Calculated properties

the study of a defect (r2SCAN+rVV10, against HSE06's band edges) run on CuBe2GaTe4 (Pmn21), interstitial H finished: defect's formation energy in mid-gap, under the growth that favours it = 1.80 eV
r²SCAN run on VBO4 (I-4) finished: mean surface energy of the equilibrium shape = 0.30 J/m², share of the equilibrium shape on its main form of face = 54 %, flatness of the equilibrium shape = 1, elongation of the equilibrium shape = 1.24, sphericity of the equilibrium shape = 0.89, formation energy of a 5 nm particle = -2.454 eV per atom
r²SCAN run on Na2PtCuSn2 (P21/c) finished: magnetic moment = 0.0 μB per atom
r²SCAN run on HfV26 (Im-3m) finished: volume = 14 Å³ per atom
r2SCAN+U run on Cs16Li16Co7O27(BO3)(O2) (P1) (remark: the magnetic order is undecided) finished: magnetic moment = 0.1 μB per atom
r²SCAN run on Na3VO4 (Pmn21), He at an interstitial site (remark: in a cell of 16 atoms) finished: binding energy of one added He atom = -0.26 eV, volume that one added He atom takes up = 3.1 Å³
r²SCAN run on Ti10SiSb5 (I422) finished: bulk modulus = 125 GPa
r2SCANh run on GeTa2O6 (C2/c) finished: magnetic moment = 0.0 μB per atom